Computed values

CoCrO4·H2O (space group C2/c, #15) by r2SCAN+U -> mean Bader charge (Co) 1.51 e, mean Bader charge (Cr) 2.21 e, mean Bader charge (O) -1.00 e, mean Bader charge (H) 0.65 e
Zr9O2N4 (space group P-3c1) by DFT (r2SCAN) -> mean Bader charge (Zr) 1.18 e, mean Bader charge (O) -1.49 e, mean Bader charge (N) -1.92 e
K2TlGeBr5 (space group Cmc21, #36) by r2SCAN+rVV10 -> mean Bader charge (K) 0.86 e, mean Bader charge (Tl) 0.66 e, mean Bader charge (Ge) 0.98 e, mean Bader charge (Br) -0.67 e
YZrB4 (space group P6/mmm, #191) by DFT (r2SCAN) -> mean Bader charge (Y) 1.53 e, mean Bader charge (Zr) 1.73 e, mean Bader charge (B) -0.82 e
NbAsO4 (space group Pna21, #33) by DFT (r2SCAN) -> mean Bader charge (Nb) 2.88 e, mean Bader charge (As) 1.88 e, mean Bader charge (O) -1.19 e
K3Tl3HgBr8 (space group R-3m) by r2SCAN+rVV10 -> mean Bader charge (K) 0.84 e, mean Bader charge (Tl) 0.68 e, mean Bader charge (Hg) 0.79 e, mean Bader charge (Br) -0.67 e
CoRhNbO6 (space group P42nm, #102) by r2SCAN+U -> mean Bader charge (Co) 1.59 e, mean Bader charge (Rh) 1.67 e, mean Bader charge (Nb) 2.87 e, mean Bader charge (O) -1.02 e
Bi2B8O15 (space group P21, #4) by DFT (r2SCAN) -> mean Bader charge (Bi) 2.08 e, mean Bader charge (B) 2.43 e, mean Bader charge (O) -1.57 e